{"formula": "SrCaPt₆O₈", "sg": "Pm-3", "xc": "r2SCAN", "average DOS within approximately ±0.4 eV of the Fermi level [states/eV per atom]": 0.194}
{"formula": "PtCu3Al6", "sg": "P3m1", "xc": "PBEsol", "average DOS within approximately ±0.4 eV of the Fermi level [states/eV per atom]": 0.257}
{"formula": "AlGa₃", "sg": "Pm-3m", "xc": "PBEsol", "average DOS within approximately ±0.4 eV of the Fermi level [states/eV per atom]": 0.397}
{"formula": "Ti2NbN3", "sg": "Pmmm", "case": "C substituting for N (site 3 of 4), 8.33% C", "xc": "r2SCAN", "average DOS within approximately ±0.4 eV of the Fermi level [states/eV per atom]": 0.421}